Simulation summary

PW91 predicts that a sheet of GeBiSbS4 (+3.2% biaxial strain in its plane) (remark: doubtful) has a WF of 6.0 eV.
DFT (PBE) predicts that a freestanding sheet of HfSnSeS3 (uniaxial strain of -1% parallel to the shortest primitive vector) has a WF of 6.3 eV.
TPSS gives a freestanding sheet of ZnIn2S4 (zinc indium sulfide) (uniaxial strain of -3% parallel to the shortest primitive vector) (remark: doubtful) a WF of 6.4 eV.
RPBE gives a freestanding sheet of SnReS4 (tin rhenium sulfide) a WF of 5.6 eV.
DFT-LDA predicts that a freestanding sheet of ordered Sn0.5Si0.5Se2 has a WF of 5.7 eV.
r2SCAN meta-GGA predicts that a freestanding sheet of CuInAsCl (remark: doubtful) has a WF of 4.2 eV.
DFT (PBE) predicts that a freestanding sheet of NbMoSe4 (niobium molybdenum selenide) has a WF of 5.5 eV.
DFT (PBE) gives a freestanding sheet of VCrCl6 (vanadium chromium chloride) a WF of 5.8 eV.
DFT (PBEsol) predicts that a freestanding sheet of VNi3Te8 (vanadium nickel telluride) (in-plane ε_xx = ε_yy = +1.5%) has a WF of 4.6 eV.
rev-vdW-DF2 predicts that a freestanding sheet of NbMoS3Se (+1.5% uniaxial strain along the shortest lattice vector, other dimensions fixed) (remark: doubtful) has a WF of 6.2 eV.
r2SCAN meta-GGA gives a freestanding sheet of FeS (iron sulfide) a WF of 4.9 eV.
DFT (PBEsol) predicts that a freestanding sheet of ordered AgGaSe0.5S0.5Te (remark: doubtful) has a WF of 4.9 eV.
DFT (PBE) gives a freestanding sheet of C (uniaxial ΔL/L_0 = +1% along the in-plane direction orthogonal to a shortest lattice vector) a WF of 4.4 eV.
r2SCAN meta-GGA predicts that a freestanding sheet of TaMoSe4 (tantalum molybdenum selenide) has a WF of 5.6 eV.
DFT-LDA predicts that a sheet of NiO (on the lattice of SnO) (remark: doubtful) has a WF of 5.4 eV.
DFT (PBEsol) gives a sheet of ZrSeTe a WF of 4.9 eV.